Computed values

Compound, Symmetry, Method, Result
Mn6SiGe3, R3m, PET-OMat-S (machine-learned potential), average volume per atom 13.5 Å³/atom
Ta2Nb7, C2/m, SOGGA11, "near-Fermi-level density of states (DOS, window half-width ≈ 0.4 eV) 1.413 states/eV per atom"
TiFe3Al2, P4/mmm, PET-OMat-S (machine-learned potential), formation energy -0.37 eV atom⁻¹
Fe3Ir13, Amm2, GGA-PBEsol, "near-Fermi-level density of states (DOS, window half-width ≈ 0.4 eV) 1.047 states/eV per atom; spin polarisation in the vicinity of the Fermi level 2.27 %; largest on-site spin moment 2.168 μ_B"